DFT results

When the Cs + Pb system (two neutral atoms in free space) (zero of energy at infinitely separated atoms, lowest electronic state obtained) is calculated with scalar-relativistic r2SCAN (remark: not checked against measurements; lacks spin-orbit coupling, which matters here), the pair potential V(r) at r = 1.2 Å is 171.6 eV, the pair potential V(r) at r = 1.3 Å is 117.1 eV, the pair potential V(r) at r = 1.4 Å is 81.34 eV, the pair potential V(r) at r = 1.5 Å is 57.13 eV, the pair potential V(r) at r = 1.6 Å is 40.39 eV and the pair potential V(r) at r = 1.8 Å is 20.30 eV.